With HSE06 + spin-orbit coupling, we obtain for positive charge carriers (holes) in Ba2CaMoO6 (Fm-3m) a Seebeck coefficient at 600 K (doping 1e+18 per cm³) of 824 μV/K, a Seebeck coefficient at 600 K (doping 1e+19 per cm³) of 625 μV/K, a Seebeck coefficient at 600 K (doping 1e+20 per cm³) of 427 μV/K and a Seebeck coefficient at 600 K (doping 1e+21 per cm³) of 230 μV/K.

With HSE06 + spin-orbit coupling, we obtain for electrons in C4H7InO5 (Cmcm) a Seebeck coefficient at 600 K (doping 1e+18 per cm³) of -556 μV/K, a Seebeck coefficient at 600 K (doping 1e+19 per cm³) of -360 μV/K, a Seebeck coefficient at 600 K (doping 1e+20 per cm³) of -175 μV/K and a Seebeck coefficient at 600 K (doping 1e+21 per cm³) of -47 μV/K.

Calculations on electrons as charge carriers in CuInS2 (R3m) with HSE06 + spin-orbit coupling yield a Seebeck coefficient at 600 K (doping 1e+18 per cm³) of -41 μV/K, a Seebeck coefficient at 600 K (doping 1e+19 per cm³) of -72 μV/K and a Seebeck coefficient at 600 K (doping 1e+20 per cm³) of -61 μV/K.

Calculations on electrons as charge carriers in Ca5Ga6O14 (Cmc21) with r²SCAN + spin-orbit coupling yield a Seebeck coefficient at 600 K (doping 1e+18 per cm³) of -464 μV/K, a Seebeck coefficient at 600 K (doping 1e+19 per cm³) of -270 μV/K and a Seebeck coefficient at 600 K (doping 1e+20 per cm³) of -105 μV/K.